First-principles data

We ran r²SCAN on Cs2KMoCl6 (space group #225) and found that its volume is 31.7 A^3/atom.
We ran PBEsol on GeSi11 (space group #146) and found that its calculated largest Eg near the Fermi energy is 0.293 eV and its calculated energy gap between occupied and unoccupied states is 0.293 eV.